Simulation summary

According to r²SCAN, CdZn5S4Se2 [P3m1] (at 1 GPa) has a static εr of 8.8.
At the r²SCAN level, scheelite LuNbO4 [I4_1/a] (+0.5% biaxial strain in the (001) plane) shows a static εr of 20.3. Experiment gives unstrained LuNbO4 (C2/c) a static permittivity of 17.4 (ceramic, microwave frequency (GHz)).
According to GGA-PBEsol, K2NaTlI4 [P2/m] has a static εr of 8.1.
At the GGA-PBEsol level, Pb3CdSe4 [C2/m] (-1.5% biaxial strain in the (010) plane) (remark: doubtful) shows a static εr of 82.7.
According to GGA-PBEsol, InB4N5 [Imm2] has a static εr of 10.5.
According to GGA-PBEsol, SrHfSi2O7 [Cmcm] has a static εr of 10.1.
At the GGA-PBEsol level, Rb2InSbTe4 [P2/m] (on the lattice of Rb2YSbTe4) (remark: doubtful) shows a static εr of 29.5.
At the GGA-PBEsol level, Ga2SiSe [I-42d] (+1% biaxial strain in the (100) plane) (remark: doubtful) shows a static εr of 16.6.
According to GGA-PBEsol, Sc2ZnSnO6 [R3] (+1% uniaxial strain along [0001]) has a static εr of 18.4.
At the r²SCAN level, Mg5SeTe4 [I-4m2] shows a static εr of 7.2.
At the r2SCAN+D3(BJ)-ATM level, BiVO4 [C2] shows a static εr of 18.5. In experiments on BiVO4 (monoclinic scheelite), the static permittivity is 68 (ceramic, at microwave frequency).
According to r²SCAN, SrZnO2 [Pnma] has a static εr of 13.1.
According to N12, CdAl2GeN4 [I-42m] has a static εr of 9.7.
At the r²SCAN level, MgAg2TiS4 [I-4] shows a static εr of 9.7.
At the GGA-PBEsol level, BaZrN2 [P4/nmm] (remark: doubtful) shows a static εr of 36.6.
At the GGA-PBEsol level, BaSr2ZnSi2O8 [P-3m1] (-2.25% biaxial strain in the (11-20) plane, other dimensions held) shows a static εr of 19.3.
According to GGA-PBEsol, MgGa2S3Se [P1] (on the lattice of CdGa2S3Se) has a static εr of 8.8.
According to GGA-PBEsol, La2CF2 [P-3m1] (remark: doubtful) has a static εr of 96.2.
According to r²SCAN, Fr2Rb4I5Br [C2/m] has a static εr of 5.1.
According to GGA-PBEsol, MgInAlTe4 [I-4] (+2% uniaxial strain along [100], other dimensions held) has a static εr of 11.0.
According to r²SCAN, Al2SSe2 [Cc] (+2% biaxial strain in the (010) plane) has a static εr of 8.0.
At the GGA-PBEsol level, Ga2BP3 [Cmc2_1] (-1.5% uniaxial strain along [010]) shows a static εr of 12.3.
According to r²SCAN, Cs2AuCuSe2 [C2/m] has a static εr of 7.2.
At the r²SCAN level, YTlSSe [P-6m2] shows a static εr of 22.0.